We ran DFT-LDA on K2TaNbO6 [Amm2, orthorhombic] and found that its theoretical smallest direct gap is 1.926 eV.
When Sn8S3Se3Te2 [Pm, monoclinic] (uniaxial [100] strain of +3%) is calculated with HSE06@PBE, the theoretical smallest direct gap is 1.054 eV.
When La5YO9 [P3m1] is calculated with HSE06@PBE (remark: doubtful), the theoretical smallest direct gap is 5.731 eV.
When SnF2Br2 [Cmmm, orthorhombic] (+2.4% isotropic strain within the (010) plane) is calculated with HSE, the theoretical smallest direct gap is 2.692 eV.
We ran HSE06@PBE on InGa3Al2As6 [P3m1, trigonal] and found that its theoretical smallest direct gap is 1.035 eV.
When ScTlS2 [P63/mmc] (+1.8% shear strain between [0001] and [1-100]) is calculated with DFT-LDA, the theoretical smallest direct gap is 1.548 eV.
We ran GGA-PBE on SrAg4PbO4 [C2, monoclinic] and found that its theoretical smallest direct gap is 1.971 eV.
We ran HSE on CdPbSSe [R3m] (+0.8% biaxial strain in the (0001) plane) and found that its theoretical smallest direct gap is 1.376 eV.
When ScGaN2 [P3m1] (+1.8% shear strain between [11-20] and [0001]) is calculated with B3LYP, the theoretical smallest direct gap is 4.063 eV.
When InAlO3 [R3c] is calculated with HSE, the theoretical smallest direct gap is 4.134 eV.
When Ga2Al3NAs4 [I-4m2] is calculated with r²SCAN, the theoretical smallest direct gap is 0.855 eV.
We ran rSCAN on HfSn2SiO8 [Pmmm, orthorhombic] (-2% isotropic strain within the (001) plane) and found that its theoretical smallest direct gap is 2.582 eV.
When PbSrHf2O6 [Amm2, orthorhombic] (lattice parameters set to BaSrHf2O6 values) is calculated with r²SCAN, the theoretical smallest direct gap is 4.183 eV.
When corundum-type Ga2O3 (-2.4% isotropic strain within the (0001) plane) is calculated with r²SCAN, the theoretical smallest direct gap is 4.071 eV. As measured, unstrained Ga2O3 (α (corundum), R-3c) has a smallest direct gap of 5.3 eV.
When MgAl2S2Se2 [R-3m] (-2.4% biaxial strain in the (0001) plane) is calculated with HSE, the theoretical smallest direct gap is 3.654 eV.
We ran GGA-PBE on scheelite-type HfGeO4 (uniaxial [110] strain of +0.75%) and found that its theoretical smallest direct gap is 4.034 eV.